Within DFT (r2SCAN), Cl substituting for Se in Sr2Mn2OSe2F2 in I4/mmm (1 in 8) is found to have an a of 4.117 Å, a c-axis length of 18.89 Å, an average of the 4 shortest interatomic distances from the doping site of 3.057 Å and a lattice volume change on a per-atom basis of -0.993 %. Cu3AsTe4 in Pmn21 was studied in DFT (r2SCAN), where its a equals 8.421 Å, its length of lattice vector b equals 7.234 Å, its c-axis length equals 6.947 Å, its mass per unit volume equals 6.089 g/cc, its average nearest-neighbor distance ⟨d$_{NN}$⟩ equals 2.555 Å and its smallest interatomic separation equals 2.530 Å. Al$_4$RhIr$_2$Ca in R-3m was studied in DFT (r2SCAN), where its a equals 4.204 Å, its c-axis length equals 26.23 Å, its mass per unit volume equals 7.887 g/cc, its average nearest-neighbor distance ⟨d$_{NN}$⟩ equals 2.572 Å and its smallest interatomic separation equals 2.431 Å. The point defect $\mathrm{Na_{Ca}}$ in NiRuCaSi$_2$ in I-4m2 (substituted fraction x = 1/5) was studied in DFT (r2SCAN), where its a equals 3.966 Å, its c-axis length equals 10.05 Å, its average of the 16 shortest interatomic distances from the doping site equals 3.141 Å and its lattice volume change on a per-atom basis equals -0.561 %. Within DFT (PBEsol), Ta substituting for Hf in HfZr3Bi4 in Pmmn (1 in 4) is found to have an a of 5.515 Å, a length of lattice vector b of 11.02 Å, a c-axis length of 6.422 Å, an average of the 10 shortest interatomic distances from the doping site of 3.130 Å and a lattice volume change on a per-atom basis of -0.359 %. Within DFT (r2SCAN), HgCd$_5$Se$_5$Te in Cm is found to have an a of 16.24 Å, a length of lattice vector b of 4.399 Å and a c-axis length of 10.46 Å. The point defect $\mathrm{Bi_{Pd}}$ in L12 SnPd$_3$ in Pm-3m (substituted fraction x = 1/24) was studied in DFT (r2SCAN), where its a equals 4.039 Å, its average of the 12 shortest interatomic distances from the doping site equals 2.935 Å and its lattice volume change on a per-atom basis equals 2.772 %. Within DFT (r2SCAN), the point defect $\mathrm{K_{Na}}$ in AgNaF$_2$ in P6$_3$/mmc (substituted fraction x = 1/8) is found to have an a of 3.273 Å, a c-axis length of 11.70 Å, an average of the 6 shortest interatomic distances from the doping site of 2.462 Å and a lattice volume change on a per-atom basis of 3.346 %. BaLaNSe in Pca21 was studied in DFT (r2SCAN), where its a equals 6.859 Å, its length of lattice vector b equals 10.80 Å, its c-axis length equals 6.566 Å, its mass per unit volume equals 5.040 g/cc, its average nearest-neighbor distance ⟨d$_{NN}$⟩ equals 2.631 Å and its mean nearest-neighbour (NN) separation for barium equals 2.827 Å. Within DFT (r2SCAN), Ca2Pt7CuP3 in I-4m2 is found to have an a of 4.036 Å and a c-axis length of 26.45 Å. Within DFT (r2SCAN), Ba2IrCu in R3m is found to have an a of 4.390 Å and a c-axis length of 25.41 Å. ordered In$_{0.125}$Al$_{0.875}$P$_{0.5}$As$_{0.5}$ in Pm was studied in DFT (r2SCAN), where its a equals 6.878 Å, its length of lattice vector b equals 3.972 Å and its c-axis length equals 13.06 Å. Within DFT (r2SCAN), NaLuSe2 in R-3m is found to have an a of 4.047 Å, a c-axis length of 20.76 Å, a mass per unit volume of 6.023 g/cc, an average nearest-neighbor distance ⟨d$_{NN}$⟩ of 2.862 Å and a smallest interatomic separation of 2.815 Å. Within DFT (r2SCAN), the point defect $\mathrm{Mn_{Cu}}$ in Al$_6$CuTa in P4/mmm (substituted fraction x = 1/4) is found to have an a of 3.869 Å, a c-axis length of 8.033 Å, an average of the 12 shortest interatomic distances from the doping site of 2.676 Å and a lattice volume change on a per-atom basis of -1.220 %. The point defect $\mathrm{Pb_{Mg}}$ (site 1 of 2) in clinopyroxene MgGeO$_3$ in C2/c (8.33% Pb doping) was studied in hybrid DFT (HSE06), where its a equals 9.724 Å, its length of lattice vector b equals 9.155 Å, its c-axis length equals 5.216 Å, its average of the 6 shortest interatomic distances from the doping site equals 2.411 Å and its lattice volume change on a per-atom basis equals 4.158 %. Within DFT (r2SCAN), Y3PdZn3Si2 in P31m is found to have an a of 6.864 Å and a c-axis length of 4.229 Å. ordered SnSe$_{1.5}$Te$_{0.5}$ in Pm was studied in r2SCAN+D3(BJ), where its a equals 6.363 Å, its length of lattice vector b equals 3.909 Å and its c-axis length equals 6.743 Å. ZrPbSc$_2$O$_6$ in R3 was studied in hybrid DFT (HSE06), where its a equals 5.560 Å and its c-axis length equals 14.63 Å. Within r2SCAN+D3(BJ), the point defect $\mathrm{Fe_{Ga}}$ (site 4 of 5) in ordered Ga$_{0.625}$Al$_{0.375}$Te$_{0.375}$Se$_{0.625}$ in P3m1 (substituted fraction x = 1/15) is found to have an a of 3.884 Å, a c-axis length of 32.85 Å, an average of the 4 shortest interatomic distances from the doping site of 2.456 Å and a lattice volume change on a per-atom basis of -0.362 %. Within DFT (r2SCAN), MgScHfFe in P4mm is found to have an a of 3.066 Å and a c-axis length of 8.202 Å. Within DFT (r2SCAN), Na substituting for Ca in BaCaZnSe3 in Cmcm (1 in 6) is found to have an a of 4.231 Å, a length of lattice vector b of 14.25 Å, a c-axis length of 11.05 Å, an average of the 6 shortest interatomic distances from the doping site of 2.979 Å and a lattice volume change on a per-atom basis of 0.369 %. Within DFT (r2SCAN), Zn substituting for Ge (site 1 of 2) in SrLaRu2Ge2 in P4mm (1 in 8) is found to have an a of 4.385 Å, a c-axis length of 7.162 Å, an average of the 4 shortest interatomic distances from the doping site of 2.590 Å and a lattice volume change on a per-atom basis of 0.978 %. Within DFT (PBEsol), Gd substituting for In in zinc-blende InSb in F-43m (12.5% Gd) is found to have an a of 6.587 Å, an average of the 4 shortest interatomic distances from the doping site of 2.951 Å and a lattice volume change on a per-atom basis of 3.118 %. Within DFT (r2SCAN), the point defect $\mathrm{Sn_{Ga}}$ (site 5 of 6) in ordered In$_{0.25}$Ga$_{0.75}$P$_{0.875}$As$_{0.125}$ in R3m (substituted fraction x = 1/18) is found to have an a of 3.982 Å, a c-axis length of 77.62 Å, an average of the 4 shortest interatomic distances from the doping site of 2.567 Å and a lattice volume change on a per-atom basis of 1.423 %. Ti$_2$Zr$_2$Hf$_4$AsS$_{15}$ in P1 was studied in r2SCAN+D3(BJ), where its a equals 7.182 Å, its length of lattice vector b equals 7.186 Å and its c-axis length equals 12.02 Å. CdGaSbSe in R3m was studied in DFT (r2SCAN), where its a equals 4.328 Å and its c-axis length equals 21.34 Å. Within DFT (PBEsol), the point defect $\mathrm{Cl_{O}}$ (site 5 of 7) in beta-V$_2$BaP$_4$O$_{14}$ (substituted fraction x = 1/28) is found to have an a of 6.320 Å, a length of lattice vector b of 6.309 Å, a c-axis length of 7.951 Å, an average distance from the dopant atom to the nearest neighboring atom of 2.078 Å and a lattice volume change on a per-atom basis of 3.467 %. Within DFT (r2SCAN), the point defect $\mathrm{Br_{S}}$ (site 1 of 3) in ZnCd$_5$S$_6$ in P31m (substituted fraction x = 1/18) is found to have an a of 7.155 Å, a c-axis length of 6.762 Å, an average of the 4 shortest interatomic distances from the doping site of 2.856 Å and a lattice volume change on a per-atom basis of 2.317 %. Zr2TiRh3 in Immm was studied in DFT (r2SCAN), where its a equals 3.179 Å, its length of lattice vector b equals 4.341 Å and its c-axis length equals 14.77 Å. Within DFT (PBEsol), the point defect $\mathrm{Cr_{Zr}}$ in ZrBaO$_3$ in I4/mcm (substituted fraction x = 1/8) is found to have an a of 5.860 Å, a c-axis length of 8.295 Å, an average of the 6 shortest interatomic distances from the doping site of 1.968 Å and a lattice volume change on a per-atom basis of -2.252 %. The point defect $\mathrm{Ti_{V}}$ in VCuMgO$_4$ in Cmcm (substituted fraction x = 1/6) was studied in DFT (PBEsol), where its a equals 5.702 Å, its length of lattice vector b equals 8.571 Å, its c-axis length equals 6.293 Å, its average of the 4 shortest interatomic distances from the doping site equals 1.821 Å and its lattice volume change on a per-atom basis equals 0.889 %. Within DFT (r2SCAN), the point defect $\mathrm{Fe_{Cu}}$ (site 1 of 6) in Cu$_3$NiCo$_2$ in P3m1 (16.7% Fe doping) is found to have an a of 2.480 Å, an average of the 12 shortest interatomic distances from the doping site of 2.529 Å and a lattice volume change on a per-atom basis of 0.312 %.